Q: What does mTASK give for the (110) surface of MgHfZrAg (P4mm) (6.7 Å film)?
A: The DOS within ~0.2 eV of EF is 0.649 states/eV per atom.